Calculated properties

DFT-r2SCAN run on orthorhombic Ti₂TaC₃ (Pnma) finished: shear modulus = 221 GPa, Young's modulus = 529 GPa